First-principles data

With r2SCAN+rVV10, we obtain for the reaction Si2H5* → SiH2* + SiH3* (decomposition of an adsorbed fragment; the group's SiH3 moves to a surface Ge atom that is three or more bonds from its site, and its Si atom bonds to a surface Ge atom that is two bonds from its site) at the two atoms of one dimer (Ge-Si2H5 and Ge-H) on otherwise adsorbate-free Si(001)-(2×1) capped by one monolayer of Ge (cell cross-section 2.36 nm² parallel to the surface) a TS bond distance Si-Ge, shorter of the two bonds formed in the reaction of 2.48 Å, a TS bond distance Si-Ge, longer of the two bonds formed in the reaction of 2.96 Å, a transition-state interatomic distance of the Si–Si bond broken in the reaction of 3.39 Å and a lower bound on the TS imaginary frequency of 77 1/cm.